Compound, Space group, Case, Theory, Remark, Surface energy [J/m2]
cubic Ru2ZrSi(331) surface, "Fm-3m, #225", -, r²SCAN, -, 2.53
Sr4LaBiTe4, I4/m, (110) surface, r²SCAN+rVV10, -, 0.57
Ag4CdAl3, P3m1, (0001) surface, PBEsol, -, 0.73
trigonal Hf3Ta5C6N3(0001) surface, "P-31m, #162", -, r²SCAN, -, 1.28
orthorhombic NaPtGa2(011) surface, "Pnma, #62", -, r²SCAN+rVV10, -, 0.93
antiperovskite La3AlN, Pm-3m, (210) surface, r²SCAN, -, 1.04
tetragonal ScPt5Ge(111) surface, "P4/mmm, #123", -, r²SCAN, -, 1.94
rhombohedral RbScTe2(10-11) surface, "R-3m, #166", -, r²SCAN+rVV10, -, 0.45
triclinic SrBi6O4(PO4)4(-211) surface, "P-1, #2", -, r²SCAN, perhaps lowered by a distortion, 0.61
orthorhombic Fe2Ga(013) surface, "Pnma, #62", -, r²SCAN, -, 1.74
FeNiSb6, Pn-3, "(301) surface, no spin", r²SCAN, -, 0.91
orthorhombic LiAgCdAl2S5(021) surface, "C222, #21", -, r²SCAN+rVV10, may be polar, 0.77
tetragonal Li3Zn4VS8(102) surface, "P-4, #81", -, r²SCAN, -, 0.43
orthorhombic KCuPtS3(011) surface, "Cmcm, #63", -, r²SCAN, -, 0.29
rhombohedral Sr7O(AsO4)4(11-26) surface, "R-3m, #166", -, r²SCAN, perhaps lowered by a distortion, 0.67
tetragonal NaCaSbO4(001) surface, "P4122, #91", -, r²SCAN, -, 0.81
monoclinic Si16C15O(100) surface, "Pm, #6", -, r²SCAN, -, 1.98
Li12Ge2S5, R-3m, (01-12) surface, r²SCAN, -, 0.49
NiIr7, Fm-3m, (111) surface, r²SCAN, -, 2.45
cubic ZrVCu4(111) surface, "F-43m, #216", -, r²SCAN, -, 1.85
CsBaSr2Mg7Al9N16, P1, (010) surface, r²SCAN, -, 1.44
ZrMnAl, Imma, (011) surface, r²SCAN, -, 1.84
orthorhombic MgAl3SnN5(051) surface, "C2221, #20", -, r²SCAN, -, 2.20
Sc3Mo4N8, P63/mmc, (10-10) surface, r²SCAN, -, 2.03
tetragonal Mn8Co13Sb8(112) surface, "I-4m2, #119", -, r²SCAN, -, 1.47
monoclinic Ca4SnTe5(001) surface, "P21/m, #11", -, r²SCAN, -, 0.08
orthorhombic Hf3Ni4Si4(001) surface, "Immm, #71", NM calculation, r²SCAN, -, 2.18
monoclinic ordered CoGe0.5Si0.5(010) surface, "P21, #4", NM calculation, r²SCAN, -, 1.69
hexagonal Mg2PtGa(10-10) surface, "P63/mmc, #194", -, r²SCAN, -, 1.22
monoclinic Ba7Nb2O12(100) surface, "P2/c, #13", -, r²SCAN, may be polar, 1.01
monoclinic barium disilicate(100) surface, "P21/c, #14", -, r²SCAN, -, 0.60
monoclinic ordered NiGe0.75Si0.25(10-3) surface, "P21/m, #11", NM calculation, r²SCAN+rVV10, -, 1.79